Simulation summary

Formula	Space group	System	Theory	Remark	Result
Au1 O8 P1 Te2	P2, No. 3	-	HSE06@PBE	-	computed Eg (direct) 1.221 eV
Ni1 Pd1 Te4	P2/m, No. 10	+1.5% shear deformation between [010] and [100]	PBE+D3(BJ)	-	computed band gap Eg 0.00 eV
Pb1 S3 Si1	R3c, No. 161	uniaxially strained by +2% along [0001]	PET-OMat-S (machine-learned potential)	-	strain energy 0.443 meV/atom; longitudinal stress in uniaxial tension (+) or compression (−) 0.266 GPa
Co1 La2 Mn1 O6	Fm3̄m, No. 225	-	PBE	-	highest spin magnetic moment among all atomic sites 3.151 μ_B
Ge3 Na1 P3	Pmc2₁, No. 26	-	PBE	doubtful	harmonic mean of the directional hole effective masses 0.652 m_0
CrOBr	-	sheet	PBEsol	-	E_vac − E_CBM 4.65 eV
Hf1 Se4 Zr1	P4̄m2, No. 115	-	PET-OMat-S (machine-learned potential)	-	E_f -1.05 eV atom⁻¹
Al3 N7 Sc3 Y1	R3m, No. 160	+1.2% biaxial strain parallel to (0001)	PBEsol	-	lattice parameter along the a axis 3.128 Å; lattice parameter c 52.50 Å; mass density 4.511 g/cm^3; mean nearest-neighbour distance 2.174 Å; smallest first-neighbour distance of aluminum 2.119 Å; longest Al–X distance (X = first-shell neighbor) 2.145 Å
Ge1 N4 Si2	Pm, No. 6	under biaxial strain of +3% in the (001) plane, other dimensions fixed	HSE06@PBE	-	computed band gap Eg 4.52 eV
Hf1 O6 Sn1 Sr2	P4/mmm, No. 123	input structure in space group P4/mmm	PBEsol	-	average volume per atom 13.6 A^3/atom
Al2 Mg3 O6	R3m, No. 160	-1.6% biaxial strain parallel to (0001)	PBEsol	-	computed Eg (direct) 3.743 eV
Bi2 Li1 Na1 O6	R3, No. 146	-	r2SCAN	-	computed Eg (direct) 0.774 eV
Ba2 O9 Pb1 Sn3	P4/mmm, No. 123	-	SCAN	-	me* 0.23 m_0
Mo1 Se8 W3	Pmm2, No. 25	uniaxially strained by +2.4% along [010]	PET-OMat-S+D3(BJ) (machine-learned potential)	-	strain energy 1.779 meV/atom; longitudinal stress in uniaxial tension (+) or compression (−) 1.124 GPa
Mn2 O4 Ti1	Fd3̄m, No. 227	in the Fe₂TiO₄ lattice	PBEsol	-	mean nearest-neighbour distance 1.911 Å; mean distance d_avg of the 6 nearest atoms from the Mn site 2.088 Å
Cd2 Hg1 S2 Se1	Imm2, No. 44	-	Stillinger-Weber (force field)	-	Hill-averaged shear modulus GH 32.13 GPa; Young's modulus (Voigt–Reuss–Hill average) 81.62 GPa; VRH Poisson's ratio 0.270; polycrystalline longitudinal sound velocity 4.096 km s⁻¹; transverse sound velocity vt of the polycrystalline aggregate 2.298 km s⁻¹; Debye temperature from elastic constants 257.5 K